DFT results

Task: estimate the r2SCAN result for a (1 0 0)-oriented zircon-type YCrO4 surface (O-terminated, with YCrO2 beneath).
Answer: isotropic part of the surface stress tensor (positive for tension) 1.3 N/m

Q: What does r²SCAN+rVV10 give for PtPSe4 [C2/m]?
A: The calculated monolayer band gap is 0.00 eV.

Q: What does r²SCAN+rVV10 with HSE06 band edges give for O on P's site in zinc-blende InP [F-43m]?
A: The number of unpaired electrons (q = +1) is 0.00, the number of unpaired electrons (q = 0) is 1 and the number of unpaired electrons (q = -1) is 0.00.

Q: What does r²SCAN with HSE06 band edges give for a hydrogen interstitial defect (H_i) in YAgMgF6 [P4_2nm]?
A: The (+/-) CTL above the VBM is 2.76 eV and the (+/-) CTL below the CBM is 2.17 eV.

Task: estimate the r2SCAN result for a (0 0 1)-oriented Sr2ZrTaO6 surface [C2/m] (terminated by half a plane of Zr, with O beneath).
Answer: vertical relaxation of surface zirconium (negative towards the centre of the slab) -0.57 angstrom

As measured, GaAs (cubic, F-43m) has an electron affinity of 4.07 eV.
Task: estimate the r2SCAN result for the (21-30) surface of wurtzite GaAs [P63mc] (ending in GaAs over GaAs, from the bulk band edges).
Answer: E_vac − E_CBM 4.02 eV

As measured, Bi2O3 (P21/c) has a formation enthalpy of -577 kJ/mol (298 K).
Q: What does r2SCAN give for Bi2O3 [P-42_1c]?
A: The heat of formation is -1.27 eV per atom.

Task: estimate the r2SCAN result for a (0 0 1)-oriented KPr(SO4)2 surface [P-1] (O-terminated, with SO and O beneath) (remark: 4f levels left out).
Answer: offset of occupied surface levels above the VB edge 0.67 eV and isotropic part of the surface stress tensor (positive for tension) 0.1 N/m

Task: estimate the r2SCAN result for the vacancy-vacancy pair (V_O–V_O) in Cu2O [Pn-3m].
Answer: complex binding energy (positive if bound) for V_O⁰ + V_O⁰ -> (V_O–V_O)⁰ -0.04 eV

Q: What does r²SCAN+rVV10 with HSE06 band edges give for a lanthanum self-interstitial (La_i) in LaMg3Bi3 [R-3]?
A: The (3+/2+) CTL above the VBM is 0.68 eV, the (3+/2+) CTL below the CBM is 0.36 eV, the (2+/+) CTL above the VBM is 0.81 eV, the (2+/+) CTL below the CBM is 0.24 eV, the (+/0) CTL above the VBM is 0.94 eV and the (+/0) CTL below the CBM is 0.11 eV.

Task: estimate the r²SCAN with HSE06 band edges result for a vacancy on the germanium sublattice (V_Ge) in GeTa2O6 [Cc] (in the growth environment that most promotes this defect).
Answer: energy of defect formation with the Fermi level at the gap centre 1.02 eV

Q: What does HSE06 give for interstitial Hf in Li2HfO3 [C2/c] (remark: further charges may be stable)?
A: The (-/2-) CTL above the VBM is 5.79 eV and the (-/2-) CTL below the CBM is 0.22 eV.